DFT results

Ba3HgTa2O9 (P-3m1) was studied in r2SCAN, where its magnetic moment equals 0.00 Bohr magnetons per atom.
CdGeAs$_2$ (Pna2$_1$) (wavelength: 850, thickness: 800, diameter: 10, bias: 2.8, gap: HSE06, bands: hse06) was studied in a photodiode's simulation (drift-diffusion, with HSE06's gap and carriers and r²SCAN+rVV10's spectrum), where its photodetector bandwidth equals 93.60 GHz, its QE at 850 nm equals 96 %, its bandwidth-efficiency product (BEP) equals 89.50 GHz and its saturation photocurrent density equals 32199.8 A/cm².